Calculated properties

We ran AM05 on ZrGeO$_4$ (No. 88) and found that its theoretical band-gap energy is 3.9 eV.
When AgCu$_3$Al$_4$ (No. 65) is calculated with r²SCAN+SOC, the theoretical band-gap energy is 0.0 eV.
When Mg2Se3O (P21) (on the lattice of Mg2S3O) is calculated with HSE06, the theoretical band-gap energy is 1.7 eV.
When InAlTe3 (C2/m) is calculated with DD-RSH-CAM, the theoretical band-gap energy is 0.8 eV.